{"formula": "tetragonal Fe4Ni5Pd4(100)", "sg": "I4/m, tetragonal", "case": "film thickness 14.0 Å", "xc": "GGA-PBEsol", "work function [eV]": 4.6}
{"formula": "TlPO4", "sg": "Cmcm", "case": "Cd substituting for Tl, 1 in 6", "xc": "BLYP", "remark": "doubtful: it includes the strain energy of another functional's geometry", "substitutional energy [eV]": -0.7}
{"formula": "YScAu2Ga2", "sg": "P-3m1", "xc": "GGA-PBEsol", "remark": "without LO-TO splitting", "maximum zone-center phonon frequency (no LO-TO splitting) [cm-1]": 226}
{"formula": "Li2ReBr6", "sg": "P-31m", "xc": "rVV10", "remark": "not the ground state", "mean atomic volume [Å³/atom]": 26}
{"formula": "Ag3AsO4", "sg": "P-43n", "case": "Cu substituting for As, 1 in 4", "xc": "HSE", "electronic density of states near the Fermi level (within about 0.4 eV) [states/eV per atom]": 0.192, "spin polarization near the Fermi level [%]": -80.98, "total spin moment m_s of the cell [μB]": 4, "highest spin magnetic moment among all atomic sites [μB]": 0.977}
{"formula": "orthorhombic Ge5Si7", "sg": "Pmm2, orthorhombic", "xc": "GFN1-xTB (tight binding)", "incompressibility [GPa]": 78}
{"formula": "tetragonal F4Nb", "sg": "I4/mmm, tetragonal", "case": "2D sheet, 2-layer", "xc": "r2SCAN+D3(BJ)", "average nearest-neighbor distance [Å]": 1.934, "thickness excluding van der Waals radii [Å]": 7.651, "average spacing between neighboring layers [Å]": 3.950}
{"formula": "rhombohedral Bi2O4Sr", "sg": "R-3m, rhombohedral", "case": "Pb_Bi, on 1 of 8 sublattice sites", "xc": "rVV10", "remark": "doubtful: the moment doesn't fit the electron count, so bands are partly filled on this k-mesh", "total spin moment m_s of the cell [μB]": 0.556, "highest spin magnetic moment among all atomic sites [μB]": 0.112}
{"formula": "tetragonal PdZn8", "sg": "I4/mmm, tetragonal", "xc": "SevenNet-0 (machine-learned potential)", "c11 [GPa]": 68.26, "c12 [GPa]": 92.09, "c13 [GPa]": 73.63, "c33 [GPa]": 94.53, "c44 [GPa]": -8.01}
{"formula": "monoclinic BeHg4Te5(010)", "sg": "Cm, monoclinic", "case": "film thickness 6.7 Å", "xc": "GGA-PBEsol", "calculated minimum direct energy gap [eV]": 0.939}
{"formula": "NaLiTe", "sg": "Pnma", "case": "(010) surface, 6.8 Å film", "xc": "HSE", "average nearest-neighbor distance [Å]": 2.831, "height difference between the highest and lowest nuclei in the film [Å]": 4.756, "shortest interatomic contact [Å]": 2.694}
{"formula": "tetragonal Hf2IrNi3Si4", "sg": "P-4m2, tetragonal", "case": "Co_Ni (8-fold site), on 1 of 12 sublattice sites", "xc": "r2SCAN+rVV10", "substitutional energy [eV]": 0.0}
{"formula": "rhombohedral LiLuTe2(11-20)", "sg": "R-3m, rhombohedral", "case": "film thickness 10.5 Å", "xc": "MS-PBEl", "remark": "doubtful: it includes the strain energy of another functional's geometry", "surface energy per unit area [J/m²]": 0.6}
{"formula": "orthorhombic Ni8Ti3Zr", "sg": "Immm, orthorhombic", "xc": "GGA-PBEsol", "electronic density of states near the Fermi level (within about 0.4 eV) [states/eV per atom]": 0.903}
{"formula": "β-BH4K", "xc": "DFT-LDA", "remark": "doubtful: it includes the strain energy of another functional's geometry", "heat of formation [eV per atom]": -0.5, "experiment": "BH4K (Fm-3m): formation enthalpy = -227.4 kJ/mol (298 K)"}
{"formula": "orthorhombic Ag3Co3Ni2", "sg": "Cmmm, orthorhombic", "xc": "DFT-LDA", "mean atomic volume [Å³/atom]": 12}
{"formula": "Zr3C", "sg": "R-3m", "case": "(11-20) surface, 4.9 Å film", "xc": "r²SCAN", "work function [eV]": 3.2}
{"formula": "monoclinic Au2La3Si4", "sg": "C2/m, monoclinic", "xc": "WC", "electronic density of states near the Fermi level (within about 0.2 eV) [states/eV per atom]": 0.514}
{"formula": "tetragonal Cd2GeTe4", "sg": "I-42m, tetragonal", "xc": "GGA-PBEsol", "mean atomic volume [Å³/atom]": 34}
{"formula": "rhombohedral AlAsGa6Sb6", "sg": "R3m, rhombohedral", "case": "neutral Al_Sb (site 5 of 6), 42-atom host supercell, chemical potentials taken from the elemental phases", "xc": "WC", "remark": "doubtful: it includes the strain energy of another functional's geometry", "E_f [eV]": 1.5}
{"formula": "monoclinic Cs4O4Rh", "sg": "C2/m, monoclinic", "case": "N_O, on 1 of 16 sublattice sites", "xc": "GGA-PBEsol", "total spin moment m_s of the cell [μB]": 9, "highest spin magnetic moment among all atomic sites [μB]": 1.348}
{"formula": "B20 CoSi", "case": "Be_Si, 25% Be-doped", "xc": "WC", "remark": "doubtful: the moment doesn't fit the electron count, so bands are partly filled on this k-mesh", "total spin moment m_s of the cell [μB]": 1.817, "highest spin magnetic moment among all atomic sites [μB]": 0.492}
{"formula": "Pd3In", "sg": "Pm-3m", "case": "Mo substituting for In, 1 in 8", "xc": "SCAN", "remark": "doubtful: it includes the strain energy of another functional's geometry", "substitutional energy [eV]": 0.8}
{"formula": "monoclinic As4Ca3Pd2(001)", "sg": "C2/m, monoclinic", "case": "film thickness 16.1 Å", "xc": "HSE", "electronic density of states near the Fermi level (within about 0.2 eV) [states/eV per atom]": 0.425}
{"formula": "chalcopyrite CuGaTe2", "case": "Zr_Cu, on 1 of 8 sublattice sites", "xc": "r²SCAN", "remark": "doubtful: the moment doesn't fit the electron count, so bands are partly filled on this k-mesh", "calculated HOMO-LUMO energy gap ΔE_HL [eV]": 0.000}
{"formula": "Ca3SiO", "sg": "Pm-3m", "xc": "HSE", "threshold energy for strong absorption (10 per micrometer) [eV]": 0.719, "power reflection coefficient at 589 nm [%]": 32.91, "real part of the complex refractive index at 589 nm": 3.057, "extinction coefficient k at 589 nm": 1.330, "real part of the complex refractive index at 193 nm": 1.024, "extinction coefficient k at 193 nm": 1.584}
{"formula": "tetragonal PdV(100)", "sg": "P4/nmm, tetragonal", "case": "film thickness 18.3 Å", "xc": "MEAM (force field)", "surface energy per unit area [J/m²]": 2.4}
{"formula": "monoclinic C3Mo2V2(001)", "sg": "C2/m, monoclinic", "case": "film thickness 10.2 Å", "xc": "GGA-PBEsol", "work function [eV]": 3.7}
{"formula": "triclinic AsBa4P3Zn2", "sg": "P1, triclinic", "xc": "GGA-PBEsol", "mean atomic volume [Å³/atom]": 29}
{"formula": "TiMn2Ga3", "sg": "Cmmm", "xc": "r²SCAN", "net magnetic moment μ [μB/atom]": 1.0}
{"formula": "hexagonal CrCu3Pd3(0001)", "sg": "P6_3/m, hexagonal", "case": "film thickness 6.6 Å", "xc": "PBEsol+DMFT", "remark": "not the ground state", "largest long-lived d-shell local moment in the paramagnetic state [μB]": 4.416, "maximum instantaneous local moment of a d shell [μB]": 4.488}
{"formula": "hexagonal Ag5Pt(10-10)", "sg": "P-62m, hexagonal", "case": "film thickness 4.3 Å", "xc": "r2SCAN+SOC", "work function [eV]": 4.4}